| formula | space group | method | bulk modulus [GPa] |
|---|---|---|---|
| Nb2Ni | P4/nmm | PBEsol | 196 |